r2SCAN+rVV10 predicts that the (141) surface of Rb3GaSb2 (Ibam) (remark: perhaps lowered by a distortion) has a surface energy of 0.26 J/m2. r2SCAN meta-GGA predicts that the (010) surface of Ti₂NbSi (Cmcm) has a surface energy of 2.24 J/m2. r2SCAN meta-GGA predicts that the (010) surface of In₂V₂O₇ (C2/m) has a surface energy of 0.80 J/m2. r2SCAN meta-GGA gives the (20-21) surface of HfTaAlC (P-6m2) a surface energy of 2.21 J/m2. r2SCAN meta-GGA predicts that the (221) surface of Sr₅Ga₆O₁₄ (Cmc2₁) has a surface energy of 1.08 J/m2. r2SCAN meta-GGA predicts that the (0001) surface of δ-WN (P-6m2) has a surface energy of 0.06 J/m2. r2SCAN meta-GGA gives the (001) surface of Y₂IrGa₈ (P4/mmm) a surface energy of 0.85 J/m2. r2SCAN meta-GGA predicts that the (21-31) surface of NaAg5 (P6/mmm) has a surface energy of 0.80 J/m2. r2SCAN+rVV10 predicts that the (010) surface of ScTe₅ (Cmcm) has a surface energy of 0.14 J/m2. DFT-LDA predicts that the (11-22) surface of La₅Si₃ (P6₃/mcm) has a surface energy of 0.93 J/m2. r2SCAN+rVV10 predicts that the (110) surface of AlI₃Cl₆ (C2/c) has a surface energy of 0.14 J/m2. r2SCAN meta-GGA predicts that the (110) surface of Cu₂ZnGeTe₃S (P1) (remark: may be polar) has a surface energy of 0.40 J/m2. DFT (PBEsol) predicts that the (20-21) surface of NiAs-type IrSb has a surface energy of 1.11 J/m2. DFT-LDA gives the (20-21) surface of HfZr (P-6m2) a surface energy of 1.97 J/m2. r2SCAN+rVV10 gives the (110) surface of D022 NbAl3 (I4/mmm) a surface energy of 2.26 J/m2. r2SCAN meta-GGA predicts that the (110) surface of ZrPt (Cmcm) has a surface energy of 1.92 J/m2. r2SCAN meta-GGA gives the (0001) surface of PbMgF₆ (R-3) a surface energy of 0.59 J/m2. r2SCAN+rVV10 predicts that the (10-11) surface of HgGaSbTe (R3m) has a surface energy of 0.54 J/m2. r2SCAN meta-GGA gives the (211) surface of ThB4 (P4/mbm) a surface energy of 2.01 J/m2. r2SCAN meta-GGA gives the (011) surface of Pb₇In₁₆TiO₄₀ (Fmm2) a surface energy of 0.97 J/m2. r2SCAN meta-GGA predicts that the (012) surface of Sc₂PdGe (P2₁/m) has a surface energy of 1.21 J/m2. r2SCAN meta-GGA gives the (100) surface of Gd₁₁BiAl₂₀O₄₈ (F222) a surface energy of 1.62 J/m2. r2SCAN+rVV10 gives the (10-1) surface of In2Te5 (C2/m) a surface energy of 0.22 J/m2. r2SCAN+rVV10 gives the (310) surface of La₅Sb₄S (I4/m) a surface energy of 0.68 J/m2.